At the r2SCAN level, the (101) surface plane of Ge4Ni in P4/nbm, no. 125 (slab thickness = 7.6 Å) shows a WF of 4.51 eV.
At the r²SCAN+SOC level, the (110) surface plane of BaPdSn in P2_13, no. 198 (slab thickness = 10.0 Å) shows a WF of 2.62 eV.
At the HSE06 level, the (100) surface plane of Ga4LaTi2 in I4/mmm, no. 139 (slab thickness = 3.4 Å) shows a WF of 4.44 eV.
At the LDA level, the (11-20) surface plane of CaGeZn in P-6m2, no. 187 (slab thickness = 4.2 Å) shows a WF of 2.97 eV.
At the r2SCAN level, the (11-20) surface plane of NiPtRu2 in R3m, no. 160 (slab thickness = 4.0 Å) shows a WF of 4.68 eV.
According to r2SCAN, the (111) surface plane of Al2Hf6N in Fm-3m, no. 225 (slab thickness = 5.0 Å) has a WF of 4.29 eV.
According to r2SCAN, the (101) surface of Ta5Mo4Pt in P4/mmm (6.3 Å film) has a WF of 3.66 eV.
At the r2SCAN level, the (0001) surface of Sc3S2 in R-3c (5.8 Å film) shows a WF of 4.27 eV.
According to r2SCAN, the (110) surface plane of AgPd2V in P4/mmm, no. 123 (slab thickness = 3.9 Å) has a WF of 4.57 eV.
At the LDA level, the (101) surface of YScAs in P4/nmm (14.4 Å film) shows a WF of 2.84 eV.
At the r²SCAN+SOC level, the (100) surface plane of Se5SiY5 in C2/m, no. 12 (slab thickness = 12.1 Å) shows a WF of 3.33 eV.
Experiment gives Ag (Fm-3m) a work function of 4.46 eV (average value). According to PBEsol, the (11-20) surface plane of 4H-metallic silver in P6_3/mmc, no. 194 (slab thickness = 5.7 Å) has a WF of 4.26 eV.
According to HSE06, the (100) surface of AuSn5Sb4 in I4/mmm (4.2 Å film) (remark: doubtful) has a WF of 4.51 eV.
At the r²SCAN+SOC level, the (100) surface plane of Mo10Ta in C2/m, no. 12 (slab thickness = 16.8 Å) shows a WF of 3.75 eV.
At the HISS level, the (010) surface plane of IrRhW in P2_1/m, no. 11 (slab thickness = 10.8 Å) shows a WF of 5.17 eV.
At the PBEsol level, the (110) surface plane of InZnZr2 in Pmmm, no. 47 (slab thickness = 5.0 Å) shows a WF of 4.50 eV.
According to r²SCAN+D3(BJ)-ATM, the (101) surface of CsRu2As2 in I4/mmm (3.9 Å film) has a WF of 4.15 eV.
According to HSE03, a slab model of the (010) surface of Rh2Ti (roughly 12 angstroms thick) has a WF of 4.95 eV.
According to r2SCAN, a (100) film of SnAs (about 8 Å thick, with Ga for the outermost Sn) has a WF of 4.68 eV.
Experimentally, Cu3Ge (ε1 (orthorhombic), Pmmn) has a work function of 4.47 eV (film, epitaxial on c-plane sapphire, twinned, average over surface, KPFM). According to r2SCAN, the (100) surface plane of tricopper germanide in I4/mmm, no. 139 (slab thickness = 7.3 Å) has a WF of 4.56 eV.
At the HSE12s level, the (100) surface plane of Bi2Se2Te in Immm, no. 71 (slab thickness = 6.4 Å) (remark: doubtful) shows a WF of 5.46 eV.
According to r2SCAN, the (100) surface of Mg2Au3Ag3 in Immm (9.6 Å film) (remark: doubtful) has a WF of 4.26 eV.
According to r2SCAN, the (10-10) surface of Sc4Ni2ZnGa in R-3m (5.3 Å film) has a WF of 3.51 eV.
At the LDA level, the (11-20) surface plane of C4MoTi2W in R3m, no. 160 (slab thickness = 4.6 Å) shows a WF of 4.45 eV.